First-principles data

- M-phase (P21/c) ZrO<sub>2</sub> (001) film with 6 layers of metal ions and vacuum on both sides, with 3 H2O taken up on each face per 27 Å² cell: r2SCAN+rVV10 (remark: not checked against measurements; some molecules are loosely bound and turn easily; sensitive to the arrangement of H; the k-mesh can miss a band edge) ionisation energy I measured to the upper of the slab's two vacuum levels 7.17 eV, E<sub>vac</sub> − E<sub>VBM</sub> at the surface with the lower E<sub>vac</sub> 6.20 eV, EA (higher-vacuum-level surface) 2.91 eV, electron affinity of the surface with the lower vacuum level 1.95 eV, theoretical electronic band gap (counting any surface states) 4.26 eV
- an O vacancy in amorphous Ga-Zn oxide (Ga:Zn = 2:1), 168-atom sample no. 5, Fermi level at the conduction band minimum, against ½O2: HSE06 (relaxed in HSE06) (remark: a learned potential made the glass; not checked against measurements; corrected for the glass's own relaxation) lowest defect formation energy over all sites, charge state 0 2.87 eV
- the reaction Mo(NH)F4* → MoF4* + NH* on Mo/N-terminated β-Mo2N(001): harmonic transition-state theory on rev-vdW-DF2 (remark: this method missed its lab check on barriers) log₁₀ of the forward rate constant k<sub>f</sub> (s⁻¹) at 200 °C -3.0, log₁₀ of the forward rate constant k<sub>f</sub> (s⁻¹) at 300 °C -0.2, log₁₀ of the forward rate constant k<sub>f</sub> (s⁻¹) at 400 °C 1.8, log10 of the reverse rate coefficient in s⁻¹ per surface site at 300 °C, for unit coverages of the reacting species -1.4
- clean TiN(100), reaction MoCl5 → MoCl4* + Cl* at a full inhibitor layer of aniline (bound by aniline → C6H6N* + ½ H2; 4.5 per nm²), less one molecule per cell,, 1.78 nm² cell, gas at 10 Pa: transition-state theory on optB88-vdW//r2SCAN+rVV10 (remark: not checked against measurements; from a constrained structure, not a true saddle; the adsorbed precursor is ionized, so this holds only at about one per cell; the top may be a constrained point on the way into the layer; with estimated vibrations) Arrhenius activation energy referenced to the adsorbed state at 400 °C 0.25 eV, log10 of the rate constant from the adsorbed state in s⁻¹ at 400 °C 10.3
- a-InGaZnO<sub>4</sub> (low density, 5.53 g/cc), Zn atom (neighbours O at 1.88, 2.01, 2.02 and 2.06 Å; nearest metal Ga at 2.81 Å), defect-free, quenched sample 4: r2SCAN ΔSCF (remark: not checked against measurements; a learned potential made the glass) Zn 2p binding energy relative to the average for zinc in the defect-free film -0.01 eV
- bond-breaking step that turns adsorbed AlH<sub>2</sub>I into adsorbed AlH<sub>2</sub> plus iodine adatom on Al/Ni-terminated NiAl(110): rev-vdW-DF2 stretched Al-I bond length in the TS geometry (bond breaking) 2.96 angstrom, ν<sub>imag</sub> of the transition state (magnitude, slab frozen) 24 cm-1, net charge on the adsorbate at the saddle point (Bader partitioning) 0.12 e, E<sub>ZPE</sub>(TS) − E<sub>ZPE</sub>(IS) -0.03 eV
- (Mo_WV_Se) pair in suspended monolayer 2H-WSe<sub>2</sub>: hybrid DFT (HSE06) (remark: not checked against measurements) association energy (positive = bound) for neutral pair from neutral constituents -0.04 eV
- GaN(0001) with co-adsorbed H on surrounding sites, reaction NH3(g) + CH3* → NH2* + CH4(g) (exchange with a surface group; the molecule's H atom bonds to the surface group's C atom, and the rest of the molecule stays on the surface) at a surface In atom next to Ga, H on three top atoms in four, a neighbouring Ga bears H, 1.05 nm² cell: RPBE//r2SCAN+rVV10 (remark: not checked against measurements) transition-state energy relative to the adsorbed state 1.48 eV, transition state energy with respect to the isolated reactants 0.40 eV, E<sub>b</sub>,rev referenced to the adsorbed products 0.85 eV